## AgGe2SbTe4 [Fmm2]
r²SCAN+rVV10 results
−ε1/ε2 at 633 nm: 0.15
solar-weighted absorptance of an optically thick sample: 35 %
visible transmittance T_vis at a film thickness of 10 nm: 11 %
energy width ΔE of the hyperbolic window: 0.00 eV
mean interband ε″ (800–2500 nm): 35

## rhombohedral NiAsO2 [R-3m]
r²SCAN+U results
average partial charge on nickel by Bader partitioning: 1.36 e
average partial charge on arsenic by Bader partitioning: 0.98 e
average partial charge on oxygen by Bader partitioning: -1.17 e

## CoNiSb6 [C2/m]
DFT-r2SCAN results
worst-axis resistivity scaling figure of merit ρ0 × λ: 39.5 ×10⁻¹⁶ Ω m²

## rhombohedral Au4AgMg2Sr [R-3m]
DFT-r2SCAN results
DOS at EF with SOC: 0.28 per eV per atom

## trigonal CoNiHgF6 [P-31c]
r²SCAN+U results
onset of opposite-spin states below the top of the valence band: 0.55 eV
energy of the other spin channel's band edge above the conduction band minimum: 0.03 eV

## orthorhombic cesium thioantimonate(V) [Pnma]
r²SCAN with spin–orbit coupling results
spin splitting ΔEVB: 0.00 meV
coefficient α of the SOC-induced valence-band spin splitting: 0.00 eV Å
energy separation of the spin-split conduction bands: 0.00 meV
conduction-band spin-splitting coefficient α: 0.00 eV Å

## tetragonal Pd9Zr2Y [P4/mmm]
DFT-r2SCAN results
4d orbital population per Y atom (occupied states): 2.0
yttrium 4d band centre (filled states only, Fermi level at zero): -3.02 eV
4d orbital population per Zr atom (occupied states): 2.8
zirconium 4d band centre (filled states only, Fermi level at zero): -3.29 eV
4d orbital population per Pd atom (occupied states): 9.3
palladium 4d band centre (filled states only, Fermi level at zero): -3.21 eV

## CuInCl4 [I-4]
r²SCAN+rVV10 results
average partial charge on copper by Bader partitioning: 0.66 e
average partial charge on indium by Bader partitioning: 1.66 e
average partial charge on chlorine by Bader partitioning: -0.58 e

## Pd6Cu5In [Cmmm]
DFT-r2SCAN results
bulk modulus K: 167 GPa

## Tb2Al3Ge4 [Cmce]
DFT-r2SCAN results
reflectance at 450 nm: 61 %
reflectance at 550 nm: 63 %
reflectance at 633 nm: 63 %
reflectance at 650 nm: 63 %

## monoclinic CmIrO4 [P21/c]
DFT-r2SCAN results
size of the spin moment μS per curium atom with spin-orbit interaction included: 5.99 Bohr magnetons
abs(m_spin) on Ir (SOC): 0.60 Bohr magnetons
net spin magnetic moment including spin–orbit interaction: 5.13 μB per formula unit

## rhombohedral AlZn [R-3m]
DFT-r2SCAN results
worst-axis resistivity scaling figure of merit ρ0 × λ: 6.58 ×10⁻¹⁶ Ω m²